We ran DFT (r2SCAN) on a Ge3≡Ge• dangling bond near the HfO2/Ge(001) interface (0.7 Å into the Ge from interface 2, the lower (001) face of Ge against HfO2, total charge 0, reaction: among the atoms of Ge• + HCl, a step that breaks Ge-Ge, Hf-O and O-H and forms Ge-H and Hf-Cl) (remark: one path at one site in one model; the start was held apart, and is no minimum; not checked against measurements) and found that its energy of the initial state with respect to the neutral dangling bond plus free HCl is -1.43 eV.
When a Ge dangling bond (backed by three Ge) near the interface of Al2O3 on Ge(001) (0.6 Å into the Ge from interface 2, the lower (001) face of Ge against Al2O3, total charge 0, reaction: among the atoms of Ge• + HCl, a step that breaks O-Al, Al-Cl, O-H and Al-Cl and forms Ge-Cl, Ge-H and Al-O) is calculated with HISS (remark: one path at one site in one model; not checked against measurements), the energy of the initial state with respect to the neutral dangling bond plus free HCl is -1.25 eV and the ΔEFS vs. DB⁰ + HCl(g) is 0.91 eV.
When threefold-coordinated Si atom bonded to two Si and one O, close to the HfO2/Si(001) interface (0.4 Å into the Si from interface 1, the upper (001) face of Si against HfO2, total charge 0, reaction: Si• + HCl → Si-Cl + H) is calculated with HISS (remark: one path at one site in one model; the released atom ends up bonded, not free; an end point may not be fully relaxed; the path dips below its start; not checked against measurements), the energy of the initial state with respect to the neutral dangling bond plus free HCl is 1.16 eV.